Computed values

Task: estimate the HSE06 result for a tungsten dopant on a scandium site (W_{Sc}) in cubic Sc6Si2C in Fm-3m, no. 225 (1 in 24).
Answer: ΔE_sub 1.48 eV

Task: estimate the AM05 result for orthorhombic molybdenum thallium oxide (MoTlO4) in Cmmm, no. 65 (remark: doubtful: it relaxed to a cell whose proportions differ from the given one's by over 8%).
Answer: total magnetic moment per atom 0.00 μB per atom